DFT results

At the r2SCAN+rVV10//rev-vdW-DF2 level, CH3OH* dissociation into CH3* and OH* on O-precovered Ru(0001) (5.9 O/nm²) (surface cell area 1.02 nm²) (remark: not checked against measurements) shows an energy of reaction with all species adsorbed separately of 0.02 eV.

At the RPBE//rev-vdW-DF2 level, the reaction H2* → 2 H* on Al-terminated NiAl(100) (remark: not checked against measurements) shows an energy of reaction with all species adsorbed separately of -0.84 eV.